DFT results

| Crystal | Space group | Functional | Result |
|---|---|---|---|
| VBrF | I4_1md, tetragonal | r²SCAN+U | ρ 4.02 g cm⁻³ |
| FeMnRbS3 | C2/c, monoclinic | r²SCAN+rVV10 | heat of formation -1.04 eV/atom |